DFT results

a free-standing (001) film of 6 cation layers cut from anatase (I41/amd) TiO2, at -2% biaxial strain, bare
functional: r2SCAN+rVV10
remark: not checked against measurements; these methods wrongly put other TiO2 phases below rutile
energy relative to the bulk rutile (P42/mnm) phase without strain: 384.0 meV per cation
energy of the equally strained crystal that it was cut from relative to the bulk rutile (P42/mnm) phase without strain: 20.7 meV per cation